Within HSE06, Ac2HAsO2 in No. 44 is found to have a calculated E_g^dir of 1.70 eV.